Calculated properties

bare Cu(100), reaction MoCl5 → MoCl4* + Cl* at a full inhibitor layer of butanethiol (bound by BuSH → C4H9S* + ½ H2; 5.9 per nm²), 1.01 nm² cell, gas at 10 Pa; transition-state theory on r²SCAN+rVV10 (remark: not checked against measurements; a product has no bond to the surface, and might desorb; an unconfirmed saddle; each molecule is taken to wait as the bound ion; the adsorbed precursor is ionized, so this holds only at about one per cell; the product can fall back, so it assumes a further step that takes 1 s; with estimated vibrations); log10 of net reaction events per site per second at 250 °C, disregarding competing reactions -6.8; log10 of net reaction events per site per second at 400 °C, disregarding competing reactions -7.2; log10 of net reaction events per site per second at 550 °C, disregarding competing reactions -8.2
dried amorphous SiO2, with strained, exposed Si and 1.4 free OH per nm², bis(cyclopentadienyl)ruthenium adsorbed, 1.45 nm² cell; r²SCAN+rVV10 (remark: not checked against measurements; one patch of a glass that a learned potential made; the slab has a lower form); molecular adsorption energy (negative if bound) -0.85 eV
bare Ru(0001), reaction Hf(MeCp)2Me2 → C14H19Hf* + H* (by C-H scission; Hf(MeCp)2Me2 = dimethylbis(methylcyclopentadienyl)hafnium), 1.57 nm² cell, gas at 10 Pa; transition-state theory on r²SCAN+rVV10 (remark: this method missed its lab check on sticking probabilities; a higher saddle may lie on the way; a lower path may exist; the adsorbed molecule has a nearly broken bond; with estimated vibrations); activation energy of the reaction from the adsorbed state, from the local Arrhenius slope at 250 °C 0.18 eV; base-10 logarithm of the Arrhenius A factor for reaction from the adsorbed precursor state in s⁻¹ at 250 °C 12.6; log10[k(250 °C)/s⁻¹] for the adsorbed precursor state reacting 10.8
TiN(100) (clean surface), reaction MoCl5 → MoCl4* + Cl* at a full inhibitor layer of octylphosphonic acid (bound by OctPO3H2 → PC8H18O3* + ½ H2; 5.0 per nm²), at a gas pressure of 10 Pa, in a 1.78 nm² simulation cell; transition-state theory on r²SCAN+rVV10 (remark: not checked against measurements; a product has no bond to the surface, and might desorb; an unconfirmed saddle; with estimated vibrations); log10 of the rate constant of the reverse reaction in s⁻¹ at 400 °C -0.5
hydroxylated monoclinic HfO2(-111), with 2.3 terminal OH and 2.3 bridging OH per nm², HfCl4 adsorbed on a full inhibitor layer of butanethiol (bound by BuSH + OH* → C4H9S* + H2O; 3.8 per nm²), 1.31 nm² cell, gas at 10 Pa; transition-state theory on rev-vdW-DF2//r²SCAN+rVV10 (remark: not checked against measurements; it binds more strongly between the inhibitors; rates may be too high at low temperature; with estimated vibrations); log10 θ_mol,eq (fractional, non-reactive) at 250 °C -7.3
bare (110) face of tungsten, reaction MoO2(acac)2 → MoO(acac)2* + O* (MoO2(acac)2 = bis(acetylacetonato)dioxomolybdenum) at a full inhibitor layer of (dimethylamino)trimethylsilane (bound by SiMe3(NMe2) → SiC5H14N* + ½ H2; 2.0 per nm²), at a gas pressure of 10 Pa, in a 1.48 nm² simulation cell; transition-state theory on r²SCAN+rVV10 (remark: not checked against measurements; the inhibitors move aside, over an unknown barrier; with estimated vibrations); log10 of net reaction events per site per second at 150 °C, disregarding competing reactions 4.1; log10 of net reaction events per site per second at 250 °C, disregarding competing reactions 4.1; log10 of net reaction events per site per second at 350 °C, disregarding competing reactions 3.9
bare (110) face of molybdenum, (2,4-dimethylpentadienyl)(ethylcyclopentadienyl)ruthenium adsorbed, cell footprint 1.12 nm²; transition-state theory on rev-vdW-DF2//r²SCAN+rVV10 (remark: this method missed its lab check on desorption; crowded by its periodic images; the adsorbed molecule has a nearly broken bond); activation energy of non-dissociative desorption at 250 °C (Arrhenius) 3.67 eV; common logarithm of k_des in s⁻¹ for the molecularly adsorbed species leaving intact at 150 °C -24.9; common logarithm of k_des in s⁻¹ for the molecularly adsorbed species leaving intact at 250 °C -16.5; common logarithm of k_des in s⁻¹ for the molecularly adsorbed species leaving intact at 350 °C -10.9; common logarithm of k_des in s⁻¹ for the molecularly adsorbed species leaving intact at 450 °C -6.8